Computed values

According to r2SCAN meta-GGA, the (001) surface of rock-salt YN (Fm-3m) (17.2 Å film) has an electron affinity of 2.76 eV.